{"compound": "Ni-Pt compound NiPt₄", "space_group": "I4/m, No. 87", "method": "r2SCAN", "volume [Å³ per atom]": 14.5}
{"compound": "Pb₄TeBr₆", "space_group": "Imm2, No. 44", "system": "no spin", "method": "r2SCAN+rVV10", "volume [Å³ per atom]": 30.7}
{"compound": "manganese arsenide (MnAs₃)", "space_group": "Im3̄, No. 204", "method": "r2SCAN", "volume [Å³ per atom]": 20.8}
{"compound": "scandium germanide (ScGe₃)", "space_group": "Cmcm, No. 63", "method": "r2SCAN+rVV10", "volume [Å³ per atom]": 18.3}